Sr₅CaGeO₈ (Immm)
functional: vdW-DF3-opt2
energy of mixing ΔE_mix (reference states: Ca₆GeO₈ and Sr₆GeO₈, both in space group Fm3̄m): 13.38 meV/atom